Simulation summary

Compound & Space group & Theory & Absorption cross section per unit volume of a small sphere in water from 400 to 700 nm [μm²/μm³] & Absorption cross section per unit volume of a small sphere in water from 700 to 1350 nm [μm²/μm³] \\
\hline
MgNiPdAl & F-43m & DFT (r2SCAN) & 26 & 5.9 \\
CaAu$_{4}$Zn$_{2}$Sn & R-3m & DFT (r2SCAN) & 12 & 2.9 \\
Sc$_{3}$NiIr$_{2}$ & Cmmm & DFT (r2SCAN) & 21 & 5.6 \\
RhGa2Al6 & P-62m & DFT (r2SCAN) & 7.2 & 3.1 \\